Q: What does vdW-DF give for VPt$_{3}$S$_{4}$Se$_{4}$ (Pm)?
A: The total magnetic moment per atom is 0.1 μB/atom.

Q: What does HSE06 give for MgIn$_{4}$Ga$_{4}$ (I4/mmm) (remark: doubtful)?
A: The near-Fermi-level density of states (DOS, window half-width ≈ 0.2 eV) is 0.334 states/eV per atom.

Q: What does DD-r²SCANH give for a neutral B-site vacancy ($\mathrm{V_{B}}$) in Na$_{2}$B$_{2}$Se$_{7}$ (P$\bar{1}$) (44-atom cell)?
A: The computed largest gap near E$_{F}$ is 1.502 eV, the computed highest occupied to lowest unoccupied eigenvalue gap is 1.502 eV, the net spin magnetisation per cell is 1 Bohr magnetons and the max. atomic spin moment m$_{s}$ is 0.361 Bohr magnetons.

Q: What does PBEsol give for Sc$_{2}$FeSi$_{2}$(0 1 0) surface (C2/m) (7.9 Å film)?
A: The surface energy per unit area is 2.3 J m-2.

Q: What does HSE06 give for Sr$_{4}$CaO$_{5}$(1 1 0) surface (I4/m) (22.6 Å film) (remark: doubtful: two programs disagree under PBEsol)?
A: The CBM depth below vacuum is 0.9 eV.

Task: estimate the PBEsol result for a neutral Ta-site vacancy ($\mathrm{V_{Ta}}$) in TaWSi$_{4}$ (C2/m) (36-atom cell, from the pure elements).
Answer: E$_{f}$ 4.3 eV

Q: What does HSE06 give for the (11-20) surface of CaLaPd4Ga2 (P-6m2) (10.9 Å film) (remark: doubtful: it includes the strain energy of another functional's geometry)?
A: The surface energy per unit area is 1.1 J m-2.

Task: estimate the PBEsol result for a (10$\bar{1}$1)-oriented film of La$_{3}$Y$_{2}$ (about 9 Å thick ({733} on the underlying cubic axes), with Lu for the outermost Y).
Answer: avg. NN distance r$_{NN}$ 3.418 Å, separation of the outermost nuclei along the surface normal 8.124 Å and nearest-neighbour separation between a substitutional atom and the host film 3.317 Å